Computed values

crystal	system	theory	remark	electron-impact total ionization cross section (TICS) at 8 eV [Å²]	electron-impact total ionization cross section (TICS) at 10 eV [Å²]	electron-impact total ionization cross section (TICS) at 12 eV [Å²]	electron-impact total ionization cross section (TICS) at 15 eV [Å²]	electron-impact total ionization cross section (TICS) at 20 eV [Å²]	electron-impact total ionization cross section (TICS) at 30 eV [Å²]
gaseous AlMe	name: methylaluminium	binary-encounter-Bethe (BEB) theory on G0W0 levels//ωB97X-D3(BJ)	not checked against measurements	0.0311	0.744	1.38	2.54	4.37	6.39